Computed values

formula	symmetry	method	calculated energy band gap [eV]	experiment
ordered Cs0.5K0.5O	No. 189	r2SCAN	2.7	-
KIF4	No. 123	PBE0	4.6	-
Ti3Br8	No. 5	r²SCAN+rVV10	0.6	-
Li5O(O2)F	No. 156	r²SCANh	4.8	-
BiSn2S2Br3	No. 63	HSE06	1.3	-
YScCl3	C2/m	HSEsol	1.1	-
HfSiO4	No. 141	PBE0	8.0	HfSiO4 (amorphous): band gap = 6.0 eV
SrCrO4	I41/a	HSE06	3.9	SrCrO4 (P21/c): band gap = 2.44 eV